{"compound": "reduced-density amorphous InGaZnO4 (ρ = 5.53 g cm⁻³)", "system": "Zn atom (with a share of the trapped electrons; neighbours O at 2.00, 2.07 and 2.21 Å; nearest metal Zn at 2.49 Å; 4.1 Å from the defect) at interstitial H (charge -1; as a hydroxyl; nearest metals Ga at 2.4 Å, Zn at 2.5 Å, Zn at 2.5 Å, Zn at 2.9 Å and Ga at 3.1 Å)", "method": "DFT-r2SCAN", "remark": "not checked against measurements; a learned potential made the glass; it may ionize in a larger cell; metals trap two of the electrons, and in HSE06 such forms are almost never as stable as charge +1; includes a lasting rearrangement of the glass; without the cell's charged background, about 0.2 eV higher per unit of positive charge; with the core hole its sign may differ", "initial-state Zn 1s binding-energy shift (relative to its element's mean in the defect-free film) [eV]": 0.68, "initial-state Zn 1s binding-energy shift (relative to the same atom without the defect) [eV]": 0.60}